Simulation summary

Formula; Symmetry; System; Theory; Remark; Result
BaReO3; P6_3/mmc; -; LDA (VWN); -; DOS within ~0.2 eV of E_F 0.486 states/eV per atom
Nb; Fm-3m; -; PBE; doubtful: the cell is unstable against strain in DFT; "C11 -18.53 GPa; C12 255.5 GPa; C44 -51.55 GPa"
Al7PAs6; R3m; -; PBE; -; CBM effective mass 0.33 m_e
Sn2Cd2SSe3; Pm; P = 2 GPa; rev-vdW-DF2; -; computed bandgap energy 0.00 eV
TiMoN2; Pmm2; -; r2SCAN; -; atomic volume 9.8 Å³ per atom
CSi3; P3m1; -; PET-MAD-S 1.6 (machine-learned potential); -; "C44 70.74 GPa; ν_H 0.242; empirically predicted hardness H_V 10.73 GPa; longitudinal sound speed in the polycrystalline material 8.718 km/s; polycrystalline shear wave velocity 5.085 km/s; Θ_D (elastic) 687.9 K"
wurtz-stannite MgCu2SiSe4; -; uniaxial strain ∥ [100]: -1.5%; LDA; -; CBM effective mass 0.11 m_e
ordered In0.25Ga0.75N; P3m1; uniaxial strain ∥ [0001]: -0.8%; MACE-MPA-0 (machine-learned potential); -; "strain energy 0.735 meV/atom; uniaxial stress (tension positive) -2.316 GPa"
Sn2Si3CGe4; R3m; (0001)-plane biaxial strain: -1.5%; PBEsol; -; atomic volume 21.2 Å³ per atom
ScYTa2O8; C2; -; PBEsol; -; lowest optical-branch frequency at the BZ center (negative for an imaginary mode) 114.4 cm^-1
MgGe2O3; P4mm; -; LDA; -; atomic volume 13.9 Å³ per atom
MoW3S2Se6; -; isolated sheet, +2% equibiaxial in-plane strain; PW91; doubtful; conduction band minimum below the vacuum level 4.14 eV